RbH2PO4 (I-42d): theory against experiment

C44: calculated: DFT (LDA) 11.9 GPa | expt.: 10.6 GPa (single crystal); 10.2 GPa (tetragonal, single crystal, 293 K)
C66: calculated: DFT (LDA) 6.1 GPa | expt.: 3.58 GPa (tetragonal, single crystal, 293 K); 3.56 GPa (single crystal)
C33: calculated: DFT (LDA) 70.5 GPa | expt.: 50 GPa (single crystal); 52.96 GPa (KDP type, single crystal)
Formation energy: calculated: DFT (PBEsol) -1.922 eV/atom; DFT (LDA) -2.148 eV/atom; r2SCANh -1.964 eV/atom; MACE-MPA-0 (machine-learned potential) -2.006 eV/atom; PBE+D3 -1.877 eV/atom; revPBE+D3 -1.797 eV/atom; DFT (PBE) -1.824 eV/atom; BEEF-vdW -1.777 eV/atom; PBE0 -1.899 eV/atom; r2SCAN+D4 -1.97 eV/atom; hybrid DFT (HSE06) -1.894 eV/atom; vdW-DF2 -1.818 eV/atom; DFT (r2SCAN) -1.949 eV/atom; r2SCAN+D3 -1.979 eV/atom | expt.: -1569.7 kJ/mol, or -2.0336 eV/atom (formation enthalpy, 298 K); -1562.9 kJ/mol, or -2.0248 eV/atom (formation enthalpy, 298 K)
C12: calculated: DFT (LDA) -15.5 GPa | expt.: -6.4 GPa (tetragonal, single crystal, 298 K)
Lattice constant a: calculated: RPBE 7.889 Å; LAK 7.505 Å; vdW-DF3-opt2 7.537 Å; optB86b-vdW 7.55 Å; r2SCAN+D3 7.513 Å; PBE0 7.63 Å; DFT (r2SCAN) 7.566 Å; DFT (PBE) 7.717 Å; DFT (PBEsol) 7.601 Å; rev-vdW-DF2 7.565 Å; r2SCAN0 7.532 Å; hybrid DFT (HSE06) 7.632 Å; optB88-vdW 7.547 Å; r2SCANh 7.551 Å | expt.: 7.58 Å (H2_2 (KH2PO4 type))
C13: calculated: DFT (LDA) 20.3 GPa | expt.: 14.92 GPa (tetragonal, single crystal, 293 K)
Density: calculated: DFT (r2SCAN) 2.91 g/cm³; DFT (PBE) 2.754 g/cm³ | expt.: 2.8 g/cm³ (tetragonal, single crystal, 298 K); 2.869 g/cm³ (H2_2)
Lattice constant c: calculated: hybrid DFT (HSE06) 7.332 Å; optB86b-vdW 7.241 Å; rev-vdW-DF2 7.255 Å; DFT (PBEsol) 7.22 Å; rVV10 7.262 Å; revTPSS 7.324 Å; DFT (LDA) 7.048 Å; B3LYP 7.403 Å; DFT (r2SCAN) 7.267 Å; revPBE+D3 7.362 Å; DFT (PBE) 7.388 Å; vdW-DF2 7.39 Å; r2SCAN+D3 7.217 Å; PBE0 7.327 Å | expt.: 7.296 Å (298 K)
C11: calculated: DFT (LDA) 106 GPa | expt.: 67 GPa (tetragonal, single crystal, 299 K); 63 GPa (single crystal); 66.97 GPa (KDP type, single crystal)